1. (010)-oriented CdLi$_2$GeS$_4$ surface (Pmn2$_1$), 13.6 Å film: SevenNet-l3i5 (machine-learned potential) surface energy σ 0.20 J/m2
2. RhSrBaH$_5$ (Imm2): PET-OMat-S (machine-learned potential) mixing enthalpy with respect to I4mm Sr$_2$RhH$_5$ and I4mm Ba$_2$RhH$_5$ 12.39 meV per atom
3. CoTiSi (P$\bar{6}$2m), Cd substituting for Ti ($\mathrm{Cd_{Ti}}$), 1 in 9: DFT (PBEsol) substitutional energy 2.88 eV
4. Ga$_5$Pd (I4/mcm): rSCAN (remark: doubtful) DOS near E$_F$ (about ±0.4 eV) 0.221 states/eV per atom
5. Sr2Ag2NiO2Se2 (I4/mmm), (100) surface, 7.9 Å film: hybrid DFT (HSE06) (remark: doubtful: it includes the strain energy of another functional's geometry) surface energy σ 0.87 J/m2
6. NbPt4Pd2 (C2/m): DFT (PBEsol) calculated electronic band gap 0.00 eV
7. (100)-oriented Sn$_3$K$_2$Te$_5$ surface (C2/m), 13.6 Å film: MS0 calculated direct gap E$_g$,dir 0.456 eV
8. (001)-oriented AmI$_2$ surface (P2$_1$/c), 7.6 Å film: HISS maximum atom-resolved spin moment 6.727 μ_B
9. SnPb$_4$S$_4$Se (C2/m), neutral Sn self-interstitial ($\mathrm{Sn_{i}}$), 30-atom cell, from the pure elements: DFT (PBEsol) formation enthalpy 2.51 eV
10. (010)-oriented Mo$_3$ZrC$_2$N$_2$ surface (C2/m), 5.9 Å film: DFT (PBEsol) DOS near E$_F$ (about ±0.2 eV) 0.538 states/eV per atom
11. (11$\bar{2}$0)-oriented CdS surface (R3m), 4.1 Å film: hybrid DFT (HSE06) surface energy σ 0.32 J/m2
12. (110)-oriented InZnY$_2$ surface (Fm$\bar{3}$m), 12.8 Å film: DFT-LDA vacuum work function 3.92 eV
13. kesterite SnZnCu$_2$S$_4$, Sc substituting for Sn ($\mathrm{Sc_{Sn}}$), 1 in 4: DFT (r2SCAN) unit-cell parameter a 5.393 Å, unit-cell parameter c 10.89 Å, average distance from the dopant site to its 4 nearest neighbors 2.450 Å, atomic volume change ΔΩ/Ω$_0$ -0.181 %
14. ordered Ge$_{2.5}$Si$_{1.5}$C$_3$ (Cm), P substituting for Ge ($\mathrm{P_{Ge}}$) (site 4 of 5), 1 in 15: hybrid DFT (HSE06) DOS near E$_F$ (about ±0.4 eV) 0.122 states/eV per atom
15. (0001)-oriented PdIr$_2$Y$_4$ surface (R$\bar{3}$m), 15.6 Å film: PET-MAD-S 1.6 (machine-learned potential) surface energy σ 0.95 J/m2
16. CuAgSr$_2$As$_2$ (P$\bar{6}$m2), Bi substituting for As ($\mathrm{Bi_{As}}$) (next to 3 Ag), 1 in 24: rev-vdW-DF2 calculated HOMO-LUMO energy gap ΔE$_{HL}$ 0.000 eV
17. (110)-oriented AgCoHf$_4$ surface (P4/mmm), 8.9 Å film: hybrid DFT (HSE06) DOS near E$_F$ (about ±0.2 eV) 0.528 states/eV per atom, spin polarization around the Fermi energy -1.76 %, maximum atom-resolved spin moment 1.658 μ_B
18. (110)-oriented AuPdSc$_2$ surface (P4/mmm), 9.4 Å film: DFT (PBEsol) vacuum work function 3.53 eV
19. ordered In$_{0.25}$Ga$_{0.75}$ (I4/mmm): PET-OMat-S (machine-learned potential) elastic constant C$_{44}$ 1.31 GPa, Poisson's ratio (Voigt–Reuss–Hill average) 0.439
20. CsCl-type TlLa (Pm$\bar{3}$m), neutral La-site vacancy ($\mathrm{V_{La}}$), 32-atom cell: DFT (PBEsol) DOS near E$_F$ (about ±0.4 eV) 0.906 states/eV per atom
21. (110)-oriented Al$_3$AgFe$_2$ surface (P4/mmm), 8.1 Å film: hybrid DFT (HSE06) calculated electronic band gap 0.00 eV
22. SrRu2Ge2 (Fddd): DFT (PBEsol) DOS near E$_F$ (about ±0.2 eV) 0.263 states/eV per atom
23. Cu$_2$CaS$_2$ (P$\bar{3}$m1): DFT-LDA calculated electronic band gap 0.99 eV
24. (010)-oriented ZrSc$_4$N$_5$ surface (Immm), 6.7 Å film: DFT (r2SCAN) (remark: doubtful) vacuum work function 2.21 eV
25. Sn$_2$AgAs$_3$ (Cc): PET-MAD-S 1.6 (machine-learned potential) formation energy per atom -0.02 eV atom⁻¹
26. (010)-oriented BiTlRbCs surface (Imm2), 9.4 Å film: HISS ionization potential 2.38 eV
27. InCuBrI$_3$ (P1), Te substituting for I ($\mathrm{Te_{I}}$) (site 3 of 3), 1 in 15: hybrid DFT (HSE06) unit-cell parameter a 6.437 Å, cell parameter along the b axis 6.619 Å, unit-cell parameter c 7.347 Å, average distance from the dopant site to its 2 nearest neighbors 2.617 Å, atomic volume change ΔΩ/Ω$_0$ -0.758 %
28. BiAgSrSe$_3$ (P2$_1$/m), Sn substituting for Bi ($\mathrm{Sn_{Bi}}$), 1 in 4: DFT (PBEsol) (remark: doubtful) substitutional energy 0.36 eV
29. MgF2, (110) film, about 10 Å thick, with H for the outermost F: DFT-LDA calculated direct gap E$_g$,dir 4.712 eV
30. Cu$_4$AgLi$_3$Ba$_4$As$_8$ (I$\bar{4}$2m): MS0 calculated electronic band gap 0.00 eV
31. (001)-oriented Fe surface (Fm$\bar{3}$m), 6.8 Å film: DFT (r2SCAN) (remark: doubtful: it includes the strain energy of another functional's geometry) surface energy σ 0.97 J/m2; vs experimental value: Fe (Im-3m): mean surface energy 2.17 J/m²
32. InAl3As4 (P3m1), (11-20) surface, 6.1 Å film: hybrid DFT (HSE06) calculated electronic band gap 1.65 eV